Calculated properties

r2SCAN+rVV10 gives the reaction SbH3(g) → SbH2* + H* (dissociative adsorption) at the two atoms of one dimer (bare Si and bare Si) on otherwise H-covered Si(001)-2×1 (2.36 nm² cell) a d(Sb–Si) at the TS (bond formed) of 2.78 angstrom, a d(H–Si) at the TS (bond formed) of 2.34 angstrom, a transition-state interatomic distance of the Sb–H bond broken in the reaction of 2.08 angstrom and a lower bound on the imaginary vibrational wavenumber of the transition state of 444 cm⁻¹.